First-principles data

Pb2LuSbO6 (C2/m), neutral native oxygen interstitial, 30-atom supercell by GGA-PBEsol (remark: doubtful: the cell's symmetry or starting geometry may have kept it from a lower structure) -> cell spin magnetic moment 2 μ_B, maximum atom-resolved spin moment 0.959 μ_B
NiCo3Fe3 (Fmm2) by SevenNet-0 (machine-learned potential) -> mean atomic volume 10.2 Å^3/atom
BaRh2Ge2 (I4/mmm), (101) surface, 3.9 Å film by r²SCAN -> WF 4.32 eV
RuSrP (100) surface (P4/nmm), 10.0 Å thick by MS1 -> WF 3.27 eV
Zn5Ir2La5 (100) surface (C2/m), 11.5 Å thick by BLYP (remark: doubtful: it includes the strain energy of another functional's geometry) -> surface energy σ 0.87 J m-2
Ti4NiAl7 (Immm) by EAM (force field) -> bulk modulus K 68 GPa
Ni3Se4O10Cl2 (C2/m), iron substituting for nickel (site 1 of 2), doped with 16.7% iron by r²SCAN (remark: not the ground state) -> cell spin magnetic moment 14 μ_B, maximum atom-resolved spin moment 3.574 μ_B
NiCo3 (111) surface (Pm-3m), 8.0 Å thick by mBEEF -> magnetic moment 1.53 μB per atom